Computed values

a-SiO2 (4.1 OH/nm²), band of the Si-O stretch of OH bonded to Si (mixed with the Si-O stretch of O bonded to Hf and Si; the higher in wavenumber of 2 such; one mode per cell) at the reacting site after the step O-H* + O-HfBr3* → (O)2HfBr2* + HBr (earlier: HfBr4 binds at O-H and loses Br as HBr), 1.5 nm² cell by GGA-PBEsol (remark: one small patch, and a learned potential made the glass; the product may have lower forms) → mean length of the stretching bonds 1.607 Å
elementary step MoNBr2* + H* → MoNBr* + HBr* on β-Mo2N(001) with mixed Mo/N termination by rev-vdW-DF2 (remark: this method puts whole depositions too far uphill) → reaction energy (each species adsorbed separately) 1.74 eV
ZnInGaO4 (space group R3m), B on In's site, ordered model, charge +3, 1 unpaired electron, B relaxed off the site, no free-carrier scattering, 1e20 defects/cm³, averaged over directions by HSE06 (partly with r2SCAN force constants) + T-matrix and Boltzmann transport (remark: the same calculation in r2SCAN missed its lab check on dopants that give free carriers; the defect's scattering is probably a little low; leaves out scattering by the defect's spin or reorientation; the real, disordered material conducts heat much less well) → lattice thermal conductivity at 200 K 22.9 W/(m K), lattice thermal conductivity at 400 K 12.1 W/(m K), lattice thermal conductivity at 600 K 8.36 W/(m K)
hydroxylated monoclinic HfO2(-111), with 2.3 terminal OH and 2.3 bridging OH per nm², C atom (in C7H12NOZr; bonded to 3 H and N; one of 2 alike) of the adsorbed product of the step O-Zr(C5H5)(NMe2)2* + H2O → O-Zr(C5H5)(NMe2)(OH)* + HNMe2 (earlier: ZrCp(NMe2)3 binds at O-H and loses NMe2 as HNMe2), coverage 0.76 per nm² by HSE06 ΔSCF on r2SCAN+rVV10 geometries (remark: its lab check passed, but had no case like this; the product may have lower forms) → core-level C 1s binding energy (from the vacuum level of the adsorbate-free surface, calibrated to one measured line) 290.41 eV
mixed H/Cl-terminated Ge(100)-(2×1), made from the one-H-per-dimer-atom surface by replacing 4.7 H per nm² with Cl, 1.28 nm² cell by r2SCAN+rVV10 (remark: from a provisional projection) → mean ICOHP of the intact back bonds to Ge before the modification (surface Ge bonded to 1 Cl of the added atoms) -5.08 eV, mean ICOHP of the intact back bonds to Ge after the modification (surface Ge bonded to 1 Cl of the added atoms) -5.01 eV
bilayer CaCl2 with CdI2-type layers stacked antiparallel in AbC AcB order, sites lettered from the bottom, anions in capitals by DFT-LDA (remark: not checked against measurements) → valence band maximum relative to the vacuum above -8.176 eV, conduction band minimum relative to the vacuum above -2.973 eV
3C-carborundum, Ni dopant on a Si site, 3C polytype, charge -1, spin 3/2, about Td symmetry, nucleus: C with 4 Si at 1.88 to 1.90 Å, 4.76 Å from the atom with the most spin, mean of 12 alike by r2SCAN on HSE06 geometries → net spin on the atom (in its Voronoi cell) 0.020 electrons
α-Al2O3 (space group R-3c), Mg on Al's site next to Zn on Al's site, charge -1, spin 1/2, about C1 symmetry, nucleus: Al with 6 O at 1.86 to 1.97 Å, 1.86 Å from the atom with the most spin by HSE (remark: HSE06, which gave the structure, may spread the hole too far; the isotropic part lacks core polarization) → isotropic ²⁷Al hyperfine coupling a -15.3 MHz, axial ²⁷Al hyperfine coupling b (A∥ = a + 2b) 0.82 MHz
reaction of RhCl(PF3)2 with H2O2 to form Rh(OOH)(PF3)2 and HCl in the gas phase by ωB97X-D3(BJ) → reaction entropy at 298 K and 1 bar -26.9 J/(mol K), zero-point contribution to the reaction enthalpy -8.0 kJ/mol
CH3CH2OH(ads) → CH2CH2OH(ads) + H(ads) on Ir(111) at a PF3 precoverage of 2.9 nm⁻², 1.03 nm² cell by harmonic transition-state theory on rev-vdW-DF2 (remark: this method missed its lab check on clean surfaces' barriers; any barrier to entering the layer is left out) → log10 of the reaction probability per collision from the gas (300 °C, if the layer doesn't block it) -2.7
beta-Ga2O3 (space group C2/m), Be on Ga's site next to Mg on Ga's site, charge -1, spin 1/2, on the Ga site with 4 O at a mean 1.84 Å and the Ga site with 6 O at a mean 2.00 Å, about C1 symmetry, nucleus: O with 1 Be at 1.73 Å, 1 Ga at 1.91 Å and 1 Mg at 2.17 Å, with the most spin by DD-PBE0 on HSE06 geometries → isotropic ¹⁷O hyperfine coupling a -57.9 MHz, axial ¹⁷O hyperfine coupling b (A∥ = a + 2b) -128 MHz, quadrupole coupling eQVzz/h of ¹⁷O -12.9 MHz, net spin on the atom (in its Voronoi cell) 0.844 electrons
gas-phase dissociation CoCp(C2Me2)(CO)⁺ → Co(C2Me2)(CO) + Cp⁺, C2Me2: 2-butyne by ωB97M-V//ωB97X-D3(BJ) (remark: not checked against measurements; the double hybrid and the other functionals disagree) → dissociation energy at 0 K 5.09 eV
[V(H2O)6]³⁺ + NH2OH ⇌ [V(NH2OH)(H2O)5]³⁺ + H2O in water, ligand, in any protonation state: hydroxylamine by ωB97M-V/SMD//B3LYP-D4 with 12 explicit outer waters (remark: this method missed its lab check; the method's mean absolute error on like measurements is 2.5 log units) → log10 of the binding constant at 25 °C 3.7, standard Gibbs energy of reaction at 25 °C -21.2 kJ/mol
AlN(10-10), with one NH2 on each top Al and one H on each top N, F atom (in F5W; bonded to W; accepting an H bond from N) of reacted WF6 (split into F5H2NW (with NH2 from the slab, on N) and F (on Al)), coverage 1.08 per nm² by r2SCAN on r2SCAN+rVV10 geometries (remark: other products may be lower) → Bader charge of F (ground state) -0.65 e, Bader charge of F (with the core hole, counting its charge) 0.01 e, adsorbate's gain of Bader electrons with the core hole (which overstates the charge transfer) 0.28
HfSiO4 (space group I41/amd), Y on Hf's site, charge 0, spin 1/2, about C1 symmetry, nucleus: Hf with 8 O at 2.04 to 2.29 Å, 2.11 Å from the atom with the most spin by r2SCAN on HSE06 geometries (remark: the defect's images may have set the spin's place; the isotropic part lacks core polarization) → isotropic ¹⁷⁷Hf hyperfine coupling a -15.7 MHz, axial ¹⁷⁷Hf hyperfine coupling b (A∥ = a + 2b) -0.59 MHz